Calculated properties

Task: estimate the WC result for Ni2Pt2WMoMn2 (space group Fmmm) (remark: doubtful: it includes the strain energy of another functional's geometry).
Answer: formation energy from the elements -0.14 eV/atom

Q: What does DFT (LDA) give for SrSO2 (space group Aea2) (remark: doubtful: it includes the strain energy of another functional's geometry)?
A: The formation energy from the elements is -2.19 eV/atom.

Q: What does PET-OMat-S (machine-learned potential) give for ZrNbNiP (space group P21/m)?
A: The formation energy from the elements is -0.86 eV/atom.

Q: What does DFT-PBEsol give for GaIn3Se4 (space group Pm-3m)?
A: The formation energy from the elements is -0.42 eV/atom.

Q: What does PBEsol+D3(BJ) give for K2CsBr3 (space group Immm) (remark: doubtful: it includes the strain energy of another functional's geometry)?
A: The formation energy from the elements is -1.98 eV/atom.

Q: What does DFT-HSE06 give for Na4Cd4AsP3 (space group P-43m)?
A: The formation energy from the elements is -0.37 eV/atom.

Q: What does MACE-MPA-0 (machine-learned potential) give for VMgGe (space group P4/nmm)?
A: The formation energy from the elements is -0.24 eV/atom.

Q: What does DFT-PBEsol give for PbInBa2P (space group P21/m)?
A: The formation energy from the elements is -0.71 eV/atom.

Q: What does MACE-MPA-0 (machine-learned potential) give for Al3Ga3ScN7 (space group R3m)?
A: The formation energy from the elements is -0.79 eV/atom.

Task: estimate the MS-B86bl result for Al2CuNi3 (space group Cmmm) (remark: doubtful: it includes the strain energy of another functional's geometry).
Answer: formation energy from the elements -0.45 eV/atom

Q: What does SCAN+rVV10 give for SrSbAsO6 (space group P312) (remark: doubtful: it includes the strain energy of another functional's geometry)?
A: The formation energy from the elements is -2.09 eV/atom.

Q: What does SevenNet-l3i5 (machine-learned potential) give for Ir3SeSTe4 (space group Cm)?
A: The formation energy from the elements is -0.29 eV/atom.